First-principles data

α-rhombohedral B, +1.6% uniaxial strain along [11-20] / PBEsol / reciprocal of the direction-averaged inverse hole effective mass 0.285 mₑ / elastic strain energy 1.964 meV/atom / longitudinal stress in uniaxial tension (+) or compression (−) 6.354 GPa [experiment: unstrained B (β-rhombohedral, R-3m): hole mass 1.8 m_e]
monoclinic Au5Li in P2/m / r2SCAN / electronic DOS in a window of about ±0.2 eV centered on the Fermi energy 0.246 states/eV per atom